DFT results

## orthorhombic SiP2 (space group Pbam)
r2SCAN+SOC results
carrier concentration n = p in the undoped material at 600 K: 1.7e+14 cm⁻³